crystal & space group & system & method & remark & formation energy [eV atom⁻¹] & experiment \\
\hline
C49 TiSi2 & Cmcm & - & RPBE & doubtful: it includes the strain energy of another functional's geometry & -0.52 & TiSi2 (orthorhombic, Fddd): formation enthalpy = -42.9 kcal/mol \\
hexagonal WMo$_2$C$_3$ & P$\bar{6}$m2 & - & MACE-MPA-0 (machine-learned potential) & - & -0.11 & - \\
hexagonal W$_3$Ti$_2$SiC$_6$ & P$\bar{6}$2m & - & rSCAN & doubtful: it includes the strain energy of another functional's geometry & -0.20 & - \\
monoclinic HfZrSi$_2$C$_4$ & Cm & - & PET-MAD-S 1.6 (machine-learned potential) & - & -0.19 & - \\
rhombohedral Ta$_3$CP$_2$ & R32 & - & PET-OMAD-S (machine-learned potential) & - & -0.63 & - \\
hexagonal Th$_5$Bi$_3$ & P6$_3$/mcm & - & DFT (PBEsol) & - & -0.45 & - \\
MoSeTe & P21/m & sheet, 1 layer & DFT-LDA & doubtful: it includes the strain energy of another functional's geometry & -0.38 & - \\
cubic MgSc$_2$S$_4$ & Fd$\bar{3}$m & - & DFT (PBEsol) & - & -1.82 & - \\